DFT results

## rhombohedral LaAlO3
RPBE results
calculated band gap: 4.08 eV
measured: band gap 5.6 eV (perovskite)

## ordered Ti0.25Hf0.75Se0.5Te1.5 [P3m1]
HSEsol results
calculated band gap: 0.00 eV

## SnBi2P2I2 [R3m], at 1.5 GPa
DFT-LDA results
calculated band gap: 0.00 eV

## Ga5Al3Se8 [P3m1], +2% biaxial strain in the (0001) plane
PBEsol+D3(BJ) results
calculated band gap: 0.74 eV

## In3As2Sb [P2/m]
DFT (PBEsol) results
calculated band gap: 0.00 eV

## 2H-WSe2 [P63/mmc], external pressure of 2 GPa
r2SCAN meta-GGA results
calculated band gap: 0.97 eV
measured: WSe2 (P63/mmc) at ambient pressure: band gap 1.2 eV (indirect)

## cubic SrSnO3, +2% axial strain along [111] at fixed cross-section
GW (G0W0 from PBE) results
calculated band gap: 1.98 eV
measured: unstrained SrSnO3 (perovskite, Pnma): optical gap 4.06 eV

## K2Si2O5 [I41/a]
HSEsol results
calculated band gap: 6.10 eV